Simulation summary

Within DFT-r2SCAN, a neutral Ca antisite on the Zn site (CaZn) in CaZnGa3 (No. 119) (25-atom host supercell) is found to have a DOS within ~0.4 eV of EF of 0.223 states/eV per atom.
A Pt substitutional on Ir (PtIr) in FeIr3 (No. 221) (dopant: Pt, 4.17%) was studied in DFT-r2SCAN (remark: doubtful), where its total magnetization of the cell equals 30.34 Bohr magnetons and its largest on-site spin moment equals 3.307 Bohr magnetons.
The (100) surface of WCo2Ni (I4/mmm) (9.0 Å film) was studied in DFT (LDA), where its DOS within ~0.2 eV of EF equals 1.439 states/eV per atom.
AgCuF3(100) surface (No. 62) (film thickness 5.5 Å) was studied in HISS (remark: doubtful), where its magnetic moment per atom equals 0.20 Bohr magnetons per atom.
A Fe substitutional on Co (FeCo) in TiCo2P2 (No. 164) (dopant: Fe, 25%) was studied in DFT-r2SCAN, where its DOS within ~0.4 eV of EF equals 0.733 states/eV per atom.
Within HSE12, CaZnGe(11-20) surface (No. 194) (film thickness 4.2 Å) (remark: doubtful: it includes the strain energy of another functional's geometry) is found to have an E_surf of 1.00 J/m2.
Within HSE06+D3, a freestanding sheet of Sb2STe2 (No. 166) (1L) is found to have a calculated band gap Eg of 1.13 eV.
Within vdW-DF-cx, VSn2TaSe8 (P2/m) is found to have a magnetic moment per atom of 0.08 Bohr magnetons per atom.